## 4H-SiC, cobalt on the silicon site, at a hexagonal (h) Si lattice site, total spin moment 1 μB in the 0 charge state and 2 μB in the -1 charge state, a metastable rather than ground state in the -1 charge state
HSE06 + one-dimensional multiphonon theory results
remark: from an extrapolated curve; other routes probably dominate; such values missed their lab check badly, and real capture can be far faster
hole capture cross section by direct multiphonon emission at 150 K for the defect in charge state -1: 7.3e-18 cm²
hole capture cross section by direct multiphonon emission at 450 K for the defect in charge state -1: 9.3e-18 cm²
nonradiative hole capture coefficient at 300 K, direct multiphonon emission, for a centre initially in charge state -1: 5.6e-11 cm³/s
E_a(σ_p) near 300 K, q = -1 before capture: 0.01 eV